First-principles data

Formula, System, Method, Remark, Interatomic potential at 1 Å [eV], Interatomic potential at 1.1 Å [eV], Interatomic potential at 1.2 Å [eV], Interatomic potential at 1.3 Å [eV], Interatomic potential at 1.4 Å [eV], Interatomic potential at 1.5 Å [eV]
neutral Fe atom interacting with a neutral Ta atom in vacuum, "lowest state found, referenced to the free atoms", scalar-relativistic ωB97M-V, "not checked against measurements; lacks spin-orbit coupling, which matters here", 121.1, 69.80, 39.51, 21.51, 11.12, 5.353